Simulation summary

crystal; case; method; remark; adsorption energy E_ads (negative = exothermic) [eV]
HF on the α-cristobalite SiO2(101) facet with 4.9 Si–CH3 moieties per nm²; molecular adsorption, coverage 0.61 nm⁻²; RPA@PBEsol//r2SCAN+rVV10; not checked against measurements; -0.31